{"compound": "vacant Ga site holding 2 added H near the interface between amorphous Al2O3 and the amorphous InGa3Zn2O8 beneath it", "system": "d_int = 2.2 Å (in a-InGa3Zn2O8, from interface #1)", "method": "TASK", "remark": "one site in one model; one charge is only metastable; the same calculation in HSE06 missed its lab check", "ε(0/-1) − E_VBM, a-InGa3Zn2O8 [eV]": -1.03}
{"compound": "vacant O site near the boundary between non-crystalline HfO2 and non-crystalline InGa3Zn2O8", "system": "d_int = 1.4 Å (in a-InGa3Zn2O8, from interface #1)", "method": "TASK", "remark": "one site in one model; a metastable level in HSE06; the glass itself may hold the carrier; includes a wider rearrangement of the stack; the same calculation in HSE06 missed its lab check", "ε(+1/0) − E_VBM, a-InGa3Zn2O8 [eV]": 1.84}